Simulation summary

ZrSnAs2I2 (P2/m) was studied in PBE+D3(BJ), where its mean density of states in a window of roughly ±0.2 eV centred on EF equals 0.575 states/eV per atom.